Relaxed structures from a DFT study of Fe on Si's site at the C core of the basal 90° Shockley partial in SiC (P63mc)

They can include metastable forms and reference structures, such as a clean host or a free molecule. Learned potentials proposed many of the starting structures, and made any amorphous part.

The defect in the dipole's cell (C448FeSi447, net moment 4 μB), relaxed in r2SCAN:
896
Lattice="19.5527 -20.1928 -1.5565 17.7566 20.1928 1.5522 0 0 12.3107" pbc="T T T"
Si 8.961 -2.396 -0.156
C 8.888 -5.505 -0.056
C 17.579 -17.965 -0.012
Si 19.369 -17.342 -0.007
C 19.454 -15.449 -0.009
Si 15.938 -14.795 -0.01
Si 21.242 -14.823 -0.01
C 15.97 -12.905 -0.01
C 21.283 -12.921 -0.012
Si 14.205 -12.275 -0.011
Si 19.511 -12.288 -0.011
Si 24.851 -12.308 -0.02
C 14.204 -10.402 -0.011
C 19.521 -10.396 -0.011
C 24.865 -10.397 -0.015
Si 12.429 -9.79 -0.012
Si 17.743 -9.767 -0.01
Si 23.084 -9.755 -0.013
Si 28.433 -9.759 -0.018
C 12.412 -7.916 -0.016
C 17.722 -7.875 -0.01
C 23.077 -7.844 -0.011
C 28.443 -7.83 -0.01
Si 8.882 -7.354 -0.031
Si 14.171 -7.282 -0.012
Si 19.491 -7.242 -0.01
Si 24.858 -7.197 -0.01
Si 30.235 -7.204 -0.018
C 14.129 -5.405 -0.009
C 19.438 -5.352 -0.01
C 24.83 -5.285 -0.005
C 30.262 -5.287 -0.022
Si 10.644 -4.889 -0.014
Si 5.41 -4.812 -0.015
Si 15.875 -4.75 -0.009
Si 21.203 -4.707 -0.011
Si 32.083 -4.689 -0.012
Si 26.62 -4.617 0.029
C 10.646 -3.061 -0.001
C 5.492 -2.926 -0.01
C 15.772 -2.858 -0.005
C 21.088 -2.811 -0.014
C 32.165 -2.783 -0.016
Si 13.984 -2.255 -0.003
Si 3.791 -2.238 0.017
Si 19.268 -2.199 -0.01
Si 24.643 -2.115 0.009
Si 30.376 -2.107 -0.029
C 13.77 -0.368 0.014
C 19.057 -0.314 -0.009
C 36.012 -0.304 -0.004
C 26.565 -2.683 0.09
C 4.055 -0.346 0.077
Si 5.931 0.244 0.13
Si 11.973 0.233 0.076
Si 27.17 0.537 0.37
Si 9.391 0.203 1.236
C 8.066 -3.036 1.383
Si 25.079 0.535 1.401
C 8.961 2.097 1.423
C 20.23 -17.98 1.536
Si 22.038 -17.362 1.539
C 22.118 -15.465 1.531
C 16.806 -15.433 1.528
Si 18.583 -14.808 1.529
Si 23.917 -14.849 1.523
C 13.325 -12.883 1.529
C 18.622 -12.912 1.527
C 23.952 -12.937 1.521
Si 16.856 -12.282 1.527
Si 22.177 -12.295 1.526
C 11.549 -10.41 1.528
C 16.859 -10.399 1.527
C 22.191 -10.394 1.526
C 27.539 -10.406 1.521
Si 9.772 -9.807 1.526
Si 15.084 -9.776 1.528
Si 20.408 -9.762 1.528
Si 25.76 -9.752 1.524
C 9.765 -7.942 1.515
C 15.063 -7.893 1.526
C 20.392 -7.863 1.528
C 25.762 -7.83 1.528
Si 11.53 -7.325 1.529
Si 16.825 -7.257 1.528
Si 22.168 -7.225 1.528
Si 27.549 -7.186 1.533
C 6.255 -5.458 1.522
C 11.509 -5.464 1.534
C 16.773 -5.372 1.529
C 22.12 -5.331 1.529
C 27.558 -5.267 1.545
Si 8.028 -4.882 1.468
Si 13.242 -4.786 1.53
Si 18.528 -4.727 1.528
Si 23.893 -4.675 1.531
Si 29.386 -4.655 1.532
C 2.89 -2.871 1.547
C 13.166 -2.895 1.539
C 18.413 -2.834 1.529
C 23.777 -2.781 1.533
C 29.456 -2.758 1.533
Si 6.371 -2.359 1.538
Si 11.393 -2.307 1.53
Si 16.61 -2.218 1.534
Si 21.94 -2.175 1.529
Si 33.119 -2.173 1.528
C 16.389 -0.332 1.548
C 21.694 -0.293 1.526
C 33.361 -0.281 1.501
Si 19.895 0.328 1.534
Si 35.162 0.336 1.526
Si 29.927 0.395 1.524
C 14.378 2.177 1.538
C 19.724 2.22 1.535
C 24.91 2.387 1.549
Si 5.178 2.798 1.549
Si 10.747 2.76 1.511
Si 16.151 2.82 1.536
Si 21.468 2.865 1.535
Si 31.858 2.894 1.545
C 5.246 4.699 1.537
C 10.684 4.662 1.526
C 16.065 4.711 1.536
C 21.395 4.749 1.542
C 31.92 4.78 1.544
Si 7.053 5.31 1.509
Si 12.467 5.315 1.532
Si 17.836 5.354 1.538
Si 23.146 5.404 1.549
Si 28.425 5.458 1.548
C 7.076 7.232 1.525
C 12.442 7.227 1.536
C 17.797 7.25 1.54
C 23.118 7.283 1.547
C 28.425 7.323 1.544
Si 10.653 7.856 1.534
Si 16.012 7.869 1.539
Si 21.341 7.887 1.543
Si 26.65 7.916 1.549
C 10.658 9.774 1.539
C 16.006 9.764 1.541
C 21.328 9.765 1.542
C 26.643 9.777 1.54
Si 14.229 10.402 1.541
Si 19.558 10.395 1.543
Si 24.867 10.383 1.542
C 14.252 12.309 1.545
C 19.572 12.286 1.545
C 24.865 12.25 1.538
Si 16.041 12.929 1.546
Si 21.348 12.898 1.544
C 16.097 14.824 1.55
C 21.39 14.781 1.547
Si 27.663 -2.092 1.606
C 11.148 -0.416 1.609
C 1.345 -0.317 1.555
Si 3.152 0.303 1.573
Si 14.565 0.284 1.569
C 3.351 2.194 1.555
C 30.083 2.288 1.558
Si 26.662 2.991 1.601
C 26.664 4.847 1.573
Si 17.893 15.449 1.552
C 18.006 17.346 1.559
Si 16.258 17.994 1.554
C 28.157 -0.239 1.736
C 6.745 -0.524 1.772
C 8.274 -0.53 2.502
Si 8.808 -2.359 2.921
C 8.88 -5.48 3.029
Si 24.684 -2.119 3.041
C 24.412 -0.237 2.997
C 30.821 -0.249 3.015
Si 22.556 0.36 3.044
Si 7.937 2.723 2.976
C 7.951 4.646 3.027
C 17.574 -17.964 3.067
Si 19.365 -17.341 3.072
C 19.451 -15.448 3.069
Si 15.949 -14.782 3.068
Si 21.24 -14.822 3.068
C 15.976 -12.898 3.068
C 21.281 -12.92 3.065
Si 14.208 -12.277 3.069
Si 19.51 -12.288 3.067
Si 24.853 -12.309 3.057
C 14.206 -10.404 3.067
C 19.52 -10.396 3.067
C 24.866 -10.397 3.063
Si 12.432 -9.794 3.066
Si 17.741 -9.767 3.067
Si 23.084 -9.755 3.065
Si 28.432 -9.757 3.062
C 12.418 -7.925 3.063
C 17.72 -7.875 3.067
C 23.077 -7.845 3.066
C 28.442 -7.828 3.072
Si 8.883 -7.34 3.05
Si 14.174 -7.284 3.064
Si 19.49 -7.242 3.067
Si 24.859 -7.198 3.067
Si 30.235 -7.204 3.074
C 14.134 -5.406 3.064
C 19.436 -5.353 3.067
C 24.833 -5.288 3.067
C 30.264 -5.288 3.083
Si 5.41 -4.818 3.072
Si 10.619 -4.83 3.055
Si 15.875 -4.747 3.068
Si 21.201 -4.708 3.067
Si 32.089 -4.697 3.074
Si 26.623 -4.62 3.074
C 5.496 -2.94 3.084
C 10.576 -2.935 3.064
C 15.772 -2.854 3.072
C 21.082 -2.816 3.066
C 32.184 -2.802 3.079
C 26.573 -2.687 3.077
Si 3.786 -2.248 3.088
Si 13.981 -2.247 3.081
Si 19.265 -2.2 3.068
Si 30.414 -2.111 3.07
C 13.702 -0.364 3.131
C 3.973 -0.349 3.116
C 19.048 -0.316 3.065
C 36.001 -0.302 3.077
Si 0.504 0.321 3.097
Si 17.248 0.31 3.074
Si 32.564 0.361 3.053
C 6.065 2.133 3.073
C 11.661 2.125 3.081
C 17.07 2.204 3.072
C 22.354 2.247 3.077
C 32.71 2.255 3.077
C 27.526 2.377 3.147
Si 13.453 2.784 3.08
Si 18.824 2.843 3.072
Si 24.07 2.93 3.098
Si 34.485 2.871 3.078
Si 29.276 2.999 3.093
C 13.376 4.683 3.073
C 18.74 4.73 3.076
C 24.03 4.801 3.099
C 29.299 4.851 3.083
Si 9.755 5.284 3.059
Si 15.156 5.335 3.076
Si 20.499 5.373 3.079
Si 25.782 5.445 3.107
Si 31.069 5.436 3.083
C 9.756 7.212 3.071
C 15.121 7.239 3.078
C 20.462 7.262 3.081
C 25.769 7.311 3.092
Si 7.976 7.867 3.067
Si 13.332 7.861 3.077
Si 18.682 7.877 3.079
Si 23.993 7.904 3.086
Si 29.31 7.919 3.083
C 13.332 9.768 3.08
C 18.672 9.765 3.081
C 23.983 9.77 3.081
Si 11.553 10.421 3.078
Si 16.898 10.399 3.081
Si 22.21 10.39 3.082
C 11.569 12.345 3.083
C 16.919 12.297 3.084
C 22.216 12.27 3.083
Si 18.7 12.917 3.085
Si 23.99 12.867 3.077
Si 13.367 12.952 3.083
C 18.755 14.807 3.089
C 13.413 14.852 3.085
Si 20.54 15.427 3.089
Si 15.223 15.467 3.088
C 15.33 17.366 3.09
Si 18.913 17.979 3.099
Si 5.765 0.242 3.156
Si 11.823 0.225 3.188
Si 27.876 0.565 3.442
Si 8.337 0.218 4.313
C 8.062 -3.003 4.513
Si 29.97 0.54 4.472
C 8.793 2.086 4.507
C 20.229 -17.978 4.61
Si 22.035 -17.358 4.614
C 22.117 -15.463 4.605
C 16.804 -15.435 4.607
Si 18.583 -14.81 4.608
Si 23.917 -14.847 4.598
C 13.322 -12.889 4.608
C 18.622 -12.913 4.607
C 23.952 -12.936 4.597
Si 16.856 -12.282 4.607
Si 22.177 -12.294 4.603
C 11.55 -10.41 4.605
C 16.86 -10.398 4.607
C 22.191 -10.394 4.604
C 27.537 -10.406 4.598
Si 9.773 -9.808 4.601
Si 15.084 -9.775 4.605
Si 20.409 -9.761 4.605
Si 25.759 -9.751 4.602
C 9.767 -7.944 4.589
C 15.063 -7.892 4.604
C 20.394 -7.861 4.605
C 25.761 -7.828 4.606
Si 11.529 -7.321 4.594
Si 16.825 -7.257 4.605
Si 22.171 -7.223 4.605
Si 27.544 -7.177 4.611
C 6.26 -5.461 4.604
C 11.508 -5.454 4.588
C 16.774 -5.373 4.606
C 22.127 -5.325 4.605
C 27.535 -5.243 4.624
Si 8.023 -4.866 4.565
Si 13.251 -4.798 4.603
Si 18.528 -4.727 4.606
Si 23.905 -4.668 4.604
Si 29.34 -4.604 4.608
C 2.892 -2.865 4.628
C 13.185 -2.918 4.61
C 18.415 -2.835 4.607
C 23.811 -2.766 4.596
C 29.338 -2.63 4.605
Si 11.421 -2.359 4.631
Si 6.379 -2.297 4.62
Si 16.616 -2.219 4.61
Si 21.952 -2.173 4.598
Si 33.129 -2.174 4.61
C 1.36 -0.317 4.645
C 16.413 -0.332 4.613
C 21.696 -0.293 4.574
C 33.362 -0.282 4.608
Si 14.606 0.287 4.627
Si 19.896 0.327 4.593
Si 35.16 0.337 4.619
Si 25.119 0.387 4.597
C 3.365 2.19 4.638
C 14.399 2.181 4.612
C 19.72 2.22 4.61
C 24.957 2.285 4.63
C 30.141 2.391 4.622
Si 10.681 2.694 4.589
Si 5.198 2.784 4.631
Si 16.163 2.824 4.612
Si 21.462 2.865 4.613
Si 31.891 2.936 4.618
C 10.651 4.627 4.603
C 5.253 4.69 4.617
C 16.072 4.714 4.613
C 21.392 4.751 4.618
C 26.662 4.834 4.649
C 31.94 4.809 4.62
Si 7.059 5.299 4.587
Si 12.45 5.299 4.609
Si 17.84 5.356 4.615
Si 23.14 5.416 4.626
Si 28.425 5.447 4.632
C 7.078 7.226 4.602
C 12.434 7.218 4.613
C 17.799 7.251 4.618
C 23.114 7.291 4.624
C 28.425 7.316 4.624
Si 10.651 7.86 4.609
Si 16.013 7.87 4.616
Si 21.338 7.89 4.621
Si 26.651 7.914 4.627
C 10.657 9.777 4.615
C 16.007 9.765 4.619
C 21.327 9.767 4.621
C 26.643 9.775 4.618
Si 14.23 10.405 4.618
Si 19.556 10.396 4.621
Si 24.868 10.385 4.619
C 14.252 12.312 4.622
C 19.571 12.286 4.623
C 24.867 12.255 4.616
Si 16.041 12.93 4.623
Si 21.346 12.897 4.623
C 16.097 14.825 4.626
C 21.389 14.779 4.626
Si 17.893 15.451 4.629
C 18.005 17.349 4.636
Si 16.254 17.995 4.632
Si 27.381 -2.063 4.672
C 6.592 -0.4 4.701
Si 3.179 0.299 4.672
Si 26.668 2.973 4.675
C 11.031 -0.529 4.837
C 26.894 -0.232 4.797
C 9.489 -0.548 5.535
Si 8.98 -2.38 5.987
C 17.579 -17.965 6.143
Si 19.369 -17.342 6.149
C 19.454 -15.449 6.147
Si 15.938 -14.795 6.145
Si 21.242 -14.823 6.146
C 15.97 -12.905 6.145
C 21.283 -12.921 6.143
Si 14.205 -12.275 6.145
Si 19.512 -12.288 6.144
Si 24.852 -12.308 6.135
C 14.205 -10.402 6.144
C 19.521 -10.396 6.144
C 24.865 -10.397 6.14
Si 12.429 -9.79 6.143
Si 17.743 -9.767 6.144
Si 23.083 -9.755 6.143
Si 28.432 -9.758 6.138
C 12.413 -7.916 6.139
C 17.722 -7.875 6.143
C 23.076 -7.844 6.144
C 28.442 -7.829 6.145
Si 8.885 -7.351 6.125
Si 14.173 -7.284 6.144
Si 19.491 -7.242 6.144
Si 24.858 -7.197 6.145
Si 30.235 -7.204 6.137
C 8.894 -5.5 6.1
C 14.134 -5.408 6.145
C 19.439 -5.353 6.144
C 30.262 -5.287 6.134
Si 10.649 -4.881 6.146
Si 5.41 -4.811 6.141
Si 15.878 -4.751 6.146
Si 21.204 -4.707 6.143
Si 32.082 -4.689 6.144
C 5.492 -2.924 6.146
C 15.78 -2.86 6.15
C 21.09 -2.812 6.139
C 32.165 -2.783 6.139
Si 19.271 -2.199 6.143
Si 30.376 -2.107 6.126
C 19.065 -0.314 6.143
C 24.234 -0.261 6.1
C 30.643 -0.216 6.079
Si 22.49 0.35 6.125
Si 32.497 0.371 6.125
C 11.688 2.138 6.127
C 22.345 2.246 6.148
Si 7.945 2.731 6.09
Si 13.469 2.799 6.143
C 7.953 4.652 6.123
C 13.382 4.691 6.148
Si 9.752 5.297 6.133
C 9.755 7.22 6.145
Si 7.975 7.869 6.144
C 24.83 -5.285 6.15
Si 26.62 -4.617 6.185
C 10.663 -3.042 6.161
C 26.565 -2.683 6.245
Si 13.996 -2.256 6.152
Si 3.791 -2.237 6.173
Si 24.643 -2.115 6.165
C 13.798 -0.367 6.165
C 4.054 -0.344 6.233
C 36.012 -0.304 6.152
Si 0.499 0.323 6.171
Si 12.015 0.254 6.199
Si 17.253 0.309 6.153
C 6.095 2.144 6.188
C 17.07 2.202 6.153
C 32.698 2.256 6.156
C 27.514 2.354 6.226
Si 18.826 2.84 6.152
Si 24.065 2.934 6.152
Si 29.268 2.947 6.176
Si 34.481 2.868 6.16
C 18.74 4.728 6.155
C 24.027 4.803 6.157
C 29.293 4.82 6.169
Si 15.16 5.339 6.151
Si 20.5 5.372 6.158
Si 25.781 5.443 6.181
Si 31.063 5.425 6.16
C 15.123 7.24 6.154
C 20.462 7.261 6.159
C 25.769 7.31 6.168
Si 13.333 7.861 6.152
Si 18.682 7.877 6.158
Si 23.993 7.903 6.163
Si 29.31 7.92 6.161
C 13.333 9.766 6.155
C 18.671 9.764 6.159
C 23.983 9.77 6.159
Si 11.555 10.416 6.156
Si 16.898 10.398 6.159
Si 22.211 10.39 6.159
C 11.575 12.333 6.161
C 16.919 12.297 6.162
C 22.218 12.27 6.16
Si 13.37 12.949 6.163
Si 18.7 12.918 6.163
Si 23.992 12.866 6.157
C 13.419 14.848 6.167
C 18.754 14.809 6.167
Si 20.54 15.43 6.168
Si 15.226 15.466 6.167
C 15.336 17.364 6.171
Si 18.914 17.98 6.179
Si 5.931 0.247 6.288
Si 27.17 0.537 6.525
Si 9.408 0.236 7.381
C 8.075 -3.025 7.529
Si 8.031 -4.875 7.62
Si 25.079 0.535 7.556
C 8.959 2.11 7.568
Si 10.738 2.787 7.647
C 20.231 -17.98 7.691
Si 22.038 -17.362 7.695
C 22.118 -15.465 7.686
C 16.806 -15.433 7.684
Si 18.584 -14.808 7.684
Si 23.918 -14.849 7.679
C 13.325 -12.883 7.684
C 18.623 -12.913 7.683
C 23.953 -12.938 7.677
Si 16.856 -12.282 7.683
Si 22.178 -12.295 7.681
C 11.549 -10.41 7.683
C 16.86 -10.399 7.682
C 22.191 -10.394 7.682
C 27.539 -10.406 7.676
Si 9.773 -9.807 7.681
Si 15.084 -9.777 7.683
Si 20.408 -9.762 7.683
Si 25.76 -9.753 7.679
C 9.766 -7.942 7.671
C 15.064 -7.894 7.682
C 20.392 -7.863 7.683
C 25.762 -7.831 7.683
Si 11.531 -7.325 7.684
Si 16.826 -7.26 7.682
Si 22.168 -7.226 7.683
Si 27.549 -7.186 7.688
C 6.258 -5.455 7.677
C 11.513 -5.464 7.689
C 16.777 -5.377 7.683
C 22.12 -5.331 7.684
C 27.558 -5.267 7.701
Si 13.248 -4.792 7.684
Si 18.531 -4.729 7.683
Si 23.893 -4.676 7.687
Si 29.386 -4.655 7.687
C 2.889 -2.871 7.702
C 13.185 -2.905 7.693
C 18.42 -2.837 7.683
C 23.777 -2.781 7.688
C 29.456 -2.758 7.688
Si 6.376 -2.355 7.691
Si 11.428 -2.306 7.703
Si 16.62 -2.222 7.69
Si 21.941 -2.175 7.684
Si 33.118 -2.173 7.683
C 11.185 -0.39 7.712
C 1.345 -0.317 7.71
C 16.414 -0.336 7.694
C 21.695 -0.293 7.681
C 33.361 -0.281 7.657
Si 3.151 0.303 7.728
Si 14.59 0.271 7.721
Si 19.896 0.327 7.689
Si 35.162 0.336 7.681
Si 29.927 0.395 7.679
C 3.351 2.195 7.71
C 14.384 2.169 7.69
C 19.724 2.219 7.691
C 30.083 2.288 7.714
C 24.91 2.386 7.704
Si 5.179 2.8 7.703
Si 16.154 2.817 7.691
Si 21.468 2.864 7.691
Si 31.858 2.894 7.7
C 5.246 4.7 7.692
C 10.678 4.682 7.669
C 16.066 4.709 7.691
C 21.395 4.749 7.698
C 26.664 4.847 7.728
C 31.92 4.78 7.699
Si 7.053 5.311 7.664
Si 12.465 5.319 7.686
Si 17.836 5.353 7.693
Si 23.146 5.404 7.705
Si 28.425 5.458 7.704
C 7.076 7.233 7.681
C 12.442 7.229 7.691
C 17.797 7.249 7.696
C 23.118 7.283 7.702
C 28.425 7.323 7.699
Si 10.653 7.857 7.689
Si 16.011 7.868 7.695
Si 21.341 7.887 7.699
Si 26.65 7.916 7.704
C 10.657 9.775 7.694
C 16.006 9.763 7.698
C 21.328 9.765 7.698
C 26.644 9.777 7.696
Si 14.229 10.402 7.697
Si 19.558 10.395 7.698
Si 24.868 10.384 7.697
C 14.252 12.309 7.701
C 19.572 12.287 7.701
C 24.868 12.252 7.694
Si 16.041 12.929 7.702
Si 21.348 12.899 7.7
C 16.097 14.824 7.705
C 21.391 14.781 7.702
Si 17.893 15.449 7.707
C 18.006 17.346 7.714
Si 16.257 17.994 7.71
Si 27.662 -2.092 7.762
Si 26.662 2.991 7.756
C 6.754 -0.52 7.924
C 28.156 -0.239 7.892
C 8.292 -0.523 8.643
Si 8.814 -2.355 9.069
Si 7.935 2.722 9.133
C 17.574 -17.964 9.223
Si 19.366 -17.341 9.227
C 19.451 -15.448 9.224
Si 15.949 -14.782 9.223
Si 21.24 -14.822 9.223
C 15.976 -12.898 9.223
C 21.281 -12.92 9.22
Si 14.208 -12.277 9.224
Si 19.51 -12.288 9.222
Si 24.854 -12.31 9.213
C 14.207 -10.405 9.223
C 19.52 -10.397 9.222
C 24.867 -10.398 9.218
Si 12.432 -9.795 9.222
Si 17.742 -9.768 9.222
Si 23.084 -9.756 9.22
Si 28.433 -9.758 9.218
C 12.419 -7.927 9.218
C 17.721 -7.876 9.223
C 23.077 -7.845 9.222
C 28.442 -7.829 9.228
Si 8.884 -7.339 9.205
Si 14.174 -7.285 9.22
Si 19.49 -7.243 9.223
Si 24.859 -7.199 9.222
Si 30.235 -7.205 9.229
C 8.881 -5.478 9.181
C 14.137 -5.408 9.221
C 19.437 -5.354 9.224
C 24.833 -5.289 9.223
C 30.264 -5.288 9.238
Si 5.41 -4.817 9.226
Si 10.621 -4.83 9.209
Si 15.884 -4.757 9.224
Si 21.201 -4.709 9.223
Si 32.089 -4.697 9.23
Si 26.623 -4.62 9.229
C 5.497 -2.939 9.235
C 10.58 -2.934 9.214
C 15.791 -2.874 9.228
C 21.083 -2.817 9.222
C 32.184 -2.802 9.234
C 26.573 -2.687 9.232
Si 14.009 -2.267 9.236
Si 3.786 -2.247 9.241
Si 19.267 -2.202 9.225
Si 24.684 -2.119 9.197
Si 30.414 -2.111 9.225
C 19.049 -0.318 9.222
C 36.001 -0.302 9.233
C 24.411 -0.237 9.153
C 30.821 -0.249 9.17
Si 17.249 0.306 9.23
Si 22.555 0.359 9.201
Si 32.564 0.361 9.208
C 6.065 2.134 9.226
C 11.614 2.174 9.2
C 17.069 2.2 9.229
C 22.354 2.246 9.233
C 32.71 2.255 9.233
Si 13.446 2.761 9.222
Si 18.823 2.841 9.228
Si 34.485 2.871 9.233
Si 29.276 2.999 9.248
C 7.951 4.644 9.182
C 13.368 4.672 9.226
C 18.739 4.728 9.231
C 29.299 4.851 9.238
Si 9.755 5.284 9.215
Si 15.153 5.328 9.231
Si 20.499 5.372 9.235
Si 31.07 5.436 9.238
C 9.756 7.212 9.227
C 15.119 7.234 9.233
C 20.462 7.261 9.236
C 25.769 7.311 9.247
Si 7.976 7.866 9.223
Si 13.331 7.86 9.233
Si 18.682 7.877 9.235
Si 23.993 7.904 9.241
Si 29.31 7.919 9.239
C 13.331 9.767 9.236
C 18.672 9.764 9.236
C 23.983 9.771 9.236
Si 11.553 10.42 9.234
Si 16.898 10.398 9.236
Si 22.211 10.39 9.237
C 11.569 12.344 9.239
C 16.919 12.297 9.24
C 22.218 12.271 9.238
Si 18.7 12.917 9.24
Si 23.991 12.869 9.233
Si 13.367 12.951 9.238
C 18.754 14.807 9.244
C 13.413 14.851 9.241
Si 20.54 15.427 9.244
Si 15.223 15.467 9.243
C 15.329 17.366 9.246
C 13.783 -0.422 9.253
C 3.974 -0.349 9.269
Si 5.767 0.243 9.308
Si 0.504 0.321 9.252
C 27.526 2.377 9.303
Si 24.07 2.929 9.254
C 24.03 4.801 9.255
Si 25.782 5.445 9.262
Si 18.912 17.979 9.254
Fe 11.82 0.211 9.407
Si 27.876 0.565 9.598
Si 8.341 0.209 10.473
Si 29.97 0.54 10.628
C 9.766 -7.945 10.743
Si 11.529 -7.323 10.748
C 11.507 -5.459 10.741
Si 8.022 -4.866 10.718
C 8.06 -3.003 10.662
C 21.694 -0.293 10.731
C 8.783 2.078 10.667
Si 10.66 2.675 10.746
Si 7.061 5.296 10.744
C 20.23 -17.978 10.765
Si 22.036 -17.359 10.769
C 22.118 -15.464 10.761
C 16.804 -15.435 10.763
Si 18.583 -14.81 10.764
Si 23.917 -14.848 10.754
C 13.322 -12.889 10.763
C 18.622 -12.913 10.762
C 23.952 -12.937 10.752
Si 16.856 -12.282 10.763
Si 22.177 -12.295 10.758
C 11.55 -10.41 10.76
C 16.86 -10.398 10.762
C 22.191 -10.394 10.759
C 27.538 -10.408 10.753
Si 9.773 -9.808 10.756
Si 15.084 -9.775 10.761
Si 20.409 -9.761 10.761
Si 25.76 -9.752 10.757
C 15.063 -7.892 10.761
C 20.394 -7.861 10.761
C 25.761 -7.829 10.762
Si 16.826 -7.26 10.763
Si 22.17 -7.223 10.761
Si 27.545 -7.177 10.767
C 6.258 -5.461 10.758
C 16.775 -5.377 10.765
C 22.127 -5.325 10.761
C 27.535 -5.243 10.779
Si 13.246 -4.795 10.759
Si 18.529 -4.729 10.763
Si 23.904 -4.668 10.76
Si 29.34 -4.604 10.764
C 2.893 -2.865 10.782
C 13.176 -2.913 10.764
C 18.416 -2.837 10.765
C 23.811 -2.766 10.752
C 29.338 -2.63 10.76
Si 11.405 -2.35 10.785
Si 6.377 -2.297 10.772
Si 16.616 -2.223 10.767
Si 21.951 -2.173 10.755
Si 33.129 -2.174 10.765
Si 27.381 -2.063 10.828
C 6.589 -0.401 10.849
C 1.361 -0.317 10.799
C 16.41 -0.336 10.772
C 33.362 -0.282 10.763
Si 3.181 0.298 10.826
Si 14.588 0.271 10.777
Si 19.893 0.326 10.751
Si 35.16 0.337 10.774
Si 25.119 0.387 10.753
C 3.366 2.189 10.793
C 14.387 2.169 10.763
C 19.719 2.219 10.766
C 24.957 2.285 10.786
C 30.141 2.391 10.777
Si 5.199 2.783 10.787
Si 16.154 2.817 10.765
Si 21.461 2.864 10.768
Si 31.891 2.937 10.774
Si 26.668 2.973 10.83
C 10.648 4.621 10.761
C 5.254 4.689 10.773
C 16.067 4.708 10.768
C 21.392 4.75 10.773
C 26.662 4.834 10.804
C 31.94 4.809 10.775
Si 12.446 5.29 10.765
Si 17.837 5.353 10.77
Si 23.139 5.416 10.781
Si 28.425 5.447 10.787
C 7.079 7.224 10.759
C 12.433 7.213 10.768
C 17.797 7.249 10.773
C 23.114 7.29 10.779
C 28.425 7.316 10.78
Si 10.651 7.855 10.766
Si 16.012 7.867 10.772
Si 21.338 7.89 10.776
Si 26.651 7.914 10.783
C 10.657 9.774 10.772
C 16.006 9.763 10.774
C 21.327 9.767 10.775
C 26.643 9.775 10.773
Si 14.229 10.404 10.774
Si 19.557 10.396 10.776
Si 24.869 10.385 10.774
C 14.252 12.311 10.777
C 19.572 12.286 10.778
C 24.868 12.256 10.771
Si 16.041 12.93 10.778
Si 21.347 12.898 10.778
C 16.096 14.825 10.782
C 21.39 14.779 10.781
Si 17.893 15.451 10.784
C 18.005 17.349 10.791
Si 16.254 17.995 10.787
C 26.894 -0.232 10.953
C 10.915 -0.552 11.083
C 9.446 -0.564 11.735
C 30.643 -0.216 12.235
C 24.234 -0.261 12.256
Si 0.5 0.322 12.326
Si 17.241 0.309 12.313
Si 22.49 0.35 12.28
Si 32.497 0.371 12.281
C 6.095 2.141 12.345
C 11.68 2.125 12.291
C 17.064 2.201 12.308
C 22.345 2.246 12.303
C 32.698 2.256 12.311
Si 7.946 2.723 12.254
Si 13.458 2.791 12.296
Si 18.822 2.839 12.307
Si 24.065 2.934 12.307
Si 29.268 2.947 12.331
Si 34.481 2.867 12.315
C 7.954 4.646 12.282
C 13.378 4.685 12.303
C 18.738 4.727 12.31
C 24.027 4.803 12.313
C 29.293 4.82 12.324
Si 9.755 5.285 12.297
Si 15.157 5.336 12.305
Si 20.499 5.371 12.313
Si 25.781 5.443 12.336
Si 31.063 5.425 12.316
C 9.757 7.213 12.304
C 15.122 7.238 12.309
C 20.462 7.261 12.314
C 25.769 7.31 12.323
Si 7.976 7.865 12.3
Si 13.333 7.858 12.306
Si 18.681 7.876 12.313
Si 23.993 7.903 12.318
Si 29.31 7.92 12.316
C 13.333 9.764 12.31
C 18.671 9.764 12.314
C 23.983 9.77 12.314
Si 11.555 10.415 12.311
Si 16.898 10.398 12.314
Si 22.211 10.39 12.314
C 11.575 12.333 12.317
C 16.919 12.297 12.317
C 22.218 12.27 12.315
Si 13.37 12.949 12.318
Si 18.7 12.918 12.318
Si 23.992 12.866 12.312
C 13.419 14.848 12.322
C 18.754 14.809 12.322
Si 20.54 15.43 12.322
Si 15.226 15.466 12.322
C 15.336 17.364 12.326
Si 18.914 17.98 12.334
C 27.514 2.354 12.381
